DFT results

Formula; Symmetry; Functional; Remark; Energy of mixing from Ag2ZnGeS4 and Ag2ZnGeSe4 in the I-42m structure [meV/atom]
Ag2ZnGeSe2S2; C2; LDA; doubtful: it includes the strain energy of another functional's geometry; 0.603